DFT results

| compound | space group | system | theory | remark | result |
|---|---|---|---|---|---|
| CuO | C2/m | - | DFT (PBEsol) | - | density of electronic states g(E) within roughly 0.2 eV on either side of the Fermi level 0.522 states/eV per atom; average electron speed at the Fermi level 2.589 10⁵ m/s |
| TaSi3C4 | Amm2 | - | DFT (PBEsol) | - | density of electronic states g(E) within roughly 0.2 eV on either side of the Fermi level 0.266 states/eV per atom |
| CaInCl6 | Fm-3m | - | PET-MAD-S 1.6 (machine-learned potential) | without LO-TO splitting | ω_max(Γ) 313 cm⁻¹ |
| LiBC4N4 | P-43m | - | WC | - | me* 3.40 m_e |
| Sr2CaPBi | P4/mmm | - | DFT-LDA | - | GH 25.77 GPa; modulus of elasticity (Hill average) 62.87 GPa; stiffness matrix element C11 97.04 GPa; stiffness matrix element C12 5.42 GPa; stiffness matrix element C13 7.43 GPa; stiffness matrix element C33 102.0 GPa |
| LaY3Ag4O4 | I4mm | +2% biaxial strain in the (100) plane | DFT (PBEsol) | - | density of electronic states g(E) within roughly 0.4 eV on either side of the Fermi level 0.240 states/eV per atom; ΔE vs. the undeformed cell 7.001 meV per atom; mean in-plane stress σ∥ (positive = tensile) 3.068 GPa |
| Au2GaSn2 | Cmc21 | +1.2% uniaxial strain along [010] | DFT (r2SCAN) | - | density of electronic states g(E) within roughly 0.2 eV on either side of the Fermi level 0.246 states/eV per atom; ΔE vs. the undeformed cell 0.799 meV per atom; uniaxial tensile stress (negative in compression) 0.800 GPa |
| AgPd2Zn | P4/mmm | started as P4/mmm | DFT (r2SCAN) | - | formation energy -0.4 eV atom⁻¹ |
| Co2ZrSi2 | I4/mmm | -1% uniaxial strain along [100] | DFT (r2SCAN) | - | calculated band gap 0.0 eV |
| BeHg4Se5 | I-4 | -1.6% biaxial strain in the (100) plane | SOGGA | - | atomic volume 25 Å^3/atom |
| MnPt2Ga | Fm-3m | - | DFT (PBEsol) | doubtful: the cell is unstable against strain in DFT | stiffness matrix element C11 152.4 GPa; stiffness matrix element C12 223.2 GPa; stiffness matrix element C44 80.26 GPa |
| CF4 | C2/c | at 2 GPa | HISS | - | calculated band gap 13.9 eV |